Calculated properties

A neutral Ge interstitial in SrGeN2 (P2_1/c) (32-atom cell, from the pure elements) was studied in MS2 (remark: doubtful: it includes the strain energy of another functional's geometry), where its formation enthalpy equals 4.16 eV.

Neutral antisite Sc on the Al sublattice in L12 ScAl3 (32-atom cell) was studied in rev-vdW-DF2, where its electronic DOS in a window of about ±0.4 eV centered on the Fermi energy equals 0.381 states/eV per atom.

Ba4TeSe3 (Im-3m) was studied in LDA (remark: doubtful: it includes the strain energy of another functional's geometry), where its enthalpy of mixing ΔH_mix from the Pm-3m end members BaTe and BaSe equals 18.81 meV/atom.

Ba-site Cs in Ba2LaRuO6 (P-1) (1 in 6) was studied in r2SCAN+D3(BJ)-ATM (remark: not the ground state), where its cell spin magnetic moment equals 8 μ_B and its largest local spin magnetic moment μ_spin equals 1.670 μ_B.

Within HSE06, the (1 0 1) facet of Ca4PtAu (P4/mmm) (16.2 Å film) is found to have a theoretical electronic band gap of 0.00 eV.

Within r2SCAN-L, YZn4Ga2 (Cmmm) is found to have an electronic DOS in a window of about ±0.2 eV centered on the Fermi energy of 0.295 states/eV per atom.

The (0 0 1) facet of Pt2Pd4In (C2/m) (12.5 Å film) was studied in HSE06 (remark: doubtful: it includes the strain energy of another functional's geometry), where its γ_surf equals 2.05 J/m².

Within GAM, the (1 0 0) facet of BaZnO2 (Pna2_1) (6.3 Å film) is found to have a CBM depth below vacuum of 1.32 eV.